compound	space group	system	method	result
CsK3Sb2O5	Cm	-	r2SCAN	electron effective mass along [010] 1.6 m₀; electron effective mass along an axis tilted 8 degrees from [101] 1.8 m₀; electron effective mass along an axis tilted 22 degrees from [10−1] 2.5 m₀
tetragonal In5 Sn1 Sr2	I4mm	tin-119 Mössbauer spectra	r2SCAN	Sn isomer shift δ (vs. CaSnO3 or SnO2) 2.23 mm/s; quadrupole splitting (QS) at the Sn site -0.97 mm/s; principal component of the electric field gradient at the tin site 11.7 ×10²¹ V/m²; η_Q(Sn) 0.00